{"formula": "Zr at the [-111] Σ13 (431) symmetric tilt grain boundary in bcc Mo", "case": "optimal segregation site, A = 1.01 nm² per solute atom", "xc": "DFT-r2SCAN", "shortest Zr-Mo distance from the solute [Å]": 2.78, "Bader charge of the Zr solute [e]": 1.32, "Voronoi volume of the Zr solute [Å³]": 18.9}